Within MACE-MPA-0+D3(BJ) (machine-learned potential), Sr2BiSbO2Te3 (space group Cm) is found to have a mean atomic volume of 26.8 Å3/atom.